FeIr4Ge3 (P4/mmm) by GGA-PBEsol => lowest optical phonon at the zone centre (negative if imaginary) 36.84 cm⁻¹
Mo2PtCu (Pmm2) by HSE06 hybrid DFT => lowest optical phonon at the zone centre (negative if imaginary) 80.49 cm⁻¹
ZnHfN2 (R-3m) by GGA-PBEsol => lowest optical phonon at the zone centre (negative if imaginary) 56.26 cm⁻¹, mean electronic relative permittivity 9.035, long-wavelength refractive index (mean over directions) 3.006, birefringence (extraordinary less ordinary index) -0.301
HfZr2TiO8 (I-42m) by GGA-PBEsol => lowest optical phonon at the zone centre (negative if imaginary) 100.8 cm⁻¹
RbK4AuP2 (R-3m) by HSE03 => lowest optical phonon at the zone centre (negative if imaginary) 43.47 cm⁻¹
InBi (indium monobismuthide) (P4/nmm), (001)-plane biaxial strain: +2.4% by DFT-LDA => lowest optical phonon at the zone centre (negative if imaginary) 37.87 cm⁻¹
ZnY2 (P4/mmm) by GGA-PBEsol => lowest optical phonon at the zone centre (negative if imaginary) 73.13 cm⁻¹, resistivity from phonons at 300 K (in the basal plane) 68.10 μΩ cm, resistivity from phonons at 300 K (along c) 145.4 μΩ cm, electron-phonon coupling constant λ 0.585, electrons' mean free path at 300 K 2.482 nm
InAl3Ga3P4Sb3 (Cm), (001)-plane biaxial strain: +3% by r2SCAN meta-GGA => lowest optical phonon at the zone centre (negative if imaginary) 44.35 cm⁻¹
HgCd2Zn3Te6 (P3m1) by r2SCAN meta-GGA => lowest optical phonon at the zone centre (negative if imaginary) 17.57 cm⁻¹
γ-iron disilicide, (111)-plane biaxial strain: -1% by r2SCAN meta-GGA => lowest optical phonon at the zone centre (negative if imaginary) 305.7 cm⁻¹
manganese metatitanate-I by MACE-MPA-0 (machine-learned potential) => lowest optical phonon at the zone centre (negative if imaginary) 151.4 cm⁻¹
B4P2AsSb (R3m) by GGA-PBEsol => lowest optical phonon at the zone centre (negative if imaginary) 93.45 cm⁻¹, mean electronic relative permittivity 10.15, mean lattice thermal conductivity at 300 K 172.6 W/(m K), lattice thermal conductivity across the c axis at 300 K 224.4 W/(m K), mean lattice thermal conductivity at 300 K with a single isotope of each element 201.2 W/(m K), long-wavelength refractive index (mean over directions) 3.187
Cu5Si (P-62m), -3% uniaxial strain along [11-20] by GGA-PBEsol => lowest optical phonon at the zone centre (negative if imaginary) 109.0 cm⁻¹
Al2B6N5P3 (P3m1), (0001)-plane biaxial strain: -4.5% by GGA-PBEsol => lowest optical phonon at the zone centre (negative if imaginary) 52.92 cm⁻¹
Mg2PbGeP4 (I-4), on the lattice of Mg2PbGeAs4 by GGA-PBEsol => lowest optical phonon at the zone centre (negative if imaginary) 82.39 cm⁻¹
Ti2InAl3 (Cmmm) by PET-OMat-S (machine-learned potential) => lowest optical phonon at the zone centre (negative if imaginary) 131.5 cm⁻¹
ZnPd2Cu (Fm-3m), (110)-plane biaxial strain: -0.8% by CHGNet 0.3.0 (machine-learned potential) => lowest optical phonon at the zone centre (negative if imaginary) 101.7 cm⁻¹
Cd2TiSe2S2 (Fmm2) by PET-OMat-S (machine-learned potential) => lowest optical phonon at the zone centre (negative if imaginary) 43.07 cm⁻¹
Rh2In3 (P-3m1), -2.4% uniaxial strain along [0001], other dimensions held by PET-OMat-S (machine-learned potential) => lowest optical phonon at the zone centre (negative if imaginary) 103.8 cm⁻¹
AgNi2AlO4 (I-42m), (110)-plane biaxial strain: +2.4% by BEEF-vdW => lowest optical phonon at the zone centre (negative if imaginary) -290.4 cm⁻¹
MgZn3S2Se2 (R-3m), on the lattice of MgCd3S2Se2 by r2SCAN meta-GGA => lowest optical phonon at the zone centre (negative if imaginary) -103.6 cm⁻¹
MgZr3N (Pmmm), (100)-plane biaxial strain: -3.6% by PET-OMAD-S (machine-learned potential) => lowest optical phonon at the zone centre (negative if imaginary) 143.0 cm⁻¹
KMnSe2 (I-4m2) by HISS (remark: doubtful: it relaxed to a cell whose proportions differ from the given one's by over 8%) => lowest optical phonon at the zone centre (negative if imaginary) -26.82 cm⁻¹
PbSnSSe (P2/m), (010)-plane biaxial strain: +1.6% by DFT-LDA => lowest optical phonon at the zone centre (negative if imaginary) -69.73 cm⁻¹
MoRhNi (P63/mmc) by r2SCAN meta-GGA (remark: doubtful) => lowest optical phonon at the zone centre (negative if imaginary) 15.09 cm⁻¹
GaAl3BAs5 (R3m) by HSE06 hybrid DFT => lowest optical phonon at the zone centre (negative if imaginary) 50.60 cm⁻¹
HfIrAuIn (F-43m) by HSE06 hybrid DFT => lowest optical phonon at the zone centre (negative if imaginary) 45.39 cm⁻¹
ScSi2 (Cmcm), on the lattice of ScGe2 by HSE06 hybrid DFT => lowest optical phonon at the zone centre (negative if imaginary) 94.11 cm⁻¹
CdIn2SiN4 (I-42m), P = 15 GPa by r2SCAN meta-GGA => lowest optical phonon at the zone centre (negative if imaginary) 119.1 cm⁻¹
InGa3P3Sb (Pm) by HSE06 hybrid DFT => lowest optical phonon at the zone centre (negative if imaginary) 50.62 cm⁻¹
TiSe3 (Cmcm) by rVV10 => lowest optical phonon at the zone centre (negative if imaginary) 36.35 cm⁻¹
Nb2MoAlC2 (P63mc) by GGA-PBEsol => lowest optical phonon at the zone centre (negative if imaginary) 63.41 cm⁻¹, resistivity from phonons at 300 K (in the basal plane) 43.26 μΩ cm, resistivity from phonons at 300 K (along c) 106.4 μΩ cm, electron-phonon coupling constant λ 0.506, electrons' mean free path at 300 K 3.616 nm